With r2SCAN, we obtain for Ho$_2$CoC (space group #11) a crystal density of 9.14 g cm⁻³, a signed distance to the hull of all other phases (positive above) of 140 meV per atom and a DOS at the Fermi level of 0.56 per eV per atom.

With r2SCAN, we obtain for LaNiSb (space group #194) a crystal density of 7.42 g cm⁻³, a signed distance to the hull of all other phases (positive above) of 55 meV per atom, a cohesive energy of the solid of 4.68 eV per atom and a DOS at the Fermi level of 0.34 per eV per atom.

With r²SCAN+rVV10, we obtain for HgCd$_2$SeS$_2$ (space group #36) a crystal density of 5.98 g cm⁻³, a signed distance to the hull of all other phases (positive above) of 29 meV per atom and a cohesive energy of the solid of 2.62 eV per atom.

Calculations on V$_{12}$O$_{29}$ (space group #12) with r2SCAN yield a crystal density of 3.59 g cm⁻³, a signed distance to the hull of all other phases (positive above) of 28 meV per atom, a cohesive energy of the solid of 5.85 eV per atom and a DOS at the Fermi level of 0.12 per eV per atom.

Calculations on CaGdHg$_2$ (space group #225) with r2SCAN yield a crystal density of 9.53 g cm⁻³, a signed distance to the hull of all other phases (positive above) of -7 meV per atom, a cohesive energy of the solid of 2.35 eV per atom and a DOS at the Fermi level of 0.59 per eV per atom.

With r2SCAN, we obtain for In$_3$AsP$_2$ (space group #9) a crystal density of 5.00 g cm⁻³, a signed distance to the hull of all other phases (positive above) of 3 meV per atom and a cohesive energy of the solid of 3.19 eV per atom.

Calculations on Sm$_2$Mn$_2$Fe$_{15}$ (space group #166) with r2SCAN yield a crystal density of 7.68 g cm⁻³, a signed distance to the hull of all other phases (positive above) of 63 meV per atom and a DOS at the Fermi level of 0.80 per eV per atom.

With r2SCAN, we obtain for Nb$_5$C$_4$ (space group #12) a crystal density of 7.66 g cm⁻³, a cohesive energy of the solid of 7.63 eV per atom and a DOS at the Fermi level of 0.30 per eV per atom.

With r²SCAN+rVV10, we obtain for Al$_2$CS (space group #33) a crystal density of 2.68 g cm⁻³, a signed distance to the hull of all other phases (positive above) of -35 meV per atom and a cohesive energy of the solid of 5.30 eV per atom.

With r2SCAN, we obtain for Sc$_2$TeO$_6$ (space group #19) a crystal density of 4.87 g cm⁻³, a signed distance to the hull of all other phases (positive above) of 7 meV per atom and a cohesive energy of the solid of 5.73 eV per atom.

Calculations on Zr$_3$AlO (space group #221) with r²SCAN+rVV10 yield a crystal density of 6.06 g cm⁻³, a signed distance to the hull of all other phases (positive above) of 157 meV per atom, a cohesive energy of the solid of 6.18 eV per atom and a DOS at the Fermi level of 1.01 per eV per atom.

Calculations on Ba2MgReO6 (space group Fm-3m) with r2SCAN yield a crystal density of 7.31 g cm⁻³, a cohesive energy of the solid of 5.75 eV per atom and a DOS at the Fermi level of 0.396 per eV per atom.

Calculations on Ca$_5$Bi$_3$O (space group #140) with HSE06 yield a crystal density of 5.43 g cm⁻³ and a signed distance to the hull of all other phases (positive above) of 15 meV per atom.

With r2SCAN, we obtain for V$_7$Rh (space group #229) a crystal density of 7.24 g cm⁻³, a signed distance to the hull of all other phases (positive above) of 20 meV per atom, a cohesive energy of the solid of 4.96 eV per atom and a DOS at the Fermi level of 1.23 per eV per atom.

Calculations on HfNb$_5$C$_5$ (space group #12) with r2SCAN yield a crystal density of 8.60 g cm⁻³, a signed distance to the hull of all other phases (positive above) of 32 meV per atom, a cohesive energy of the solid of 7.69 eV per atom and a DOS at the Fermi level of 0.32 per eV per atom.

Calculations on Au2SbS2 (space group C2/m) with r2SCAN yield a crystal density of 7.56 g cm⁻³, a signed distance to the hull of all other phases (positive above) of 4 meV per atom and a cohesive energy of the solid of 3.24 eV per atom.